Computed values

monoclinic ZrO2 (P21/c), C on O's site next to Sc on Zr's site, charge +1, spin 1, on the O site with 3 Zr at a mean 2.09 Å, about C1 symmetry, nucleus: O with 4 Zr at 2.12 to 2.33 Å, 2.59 Å from the atom with the most spin / HSE / N_p↑ − N_p↓ in the atom's PAW sphere: 0.023 electrons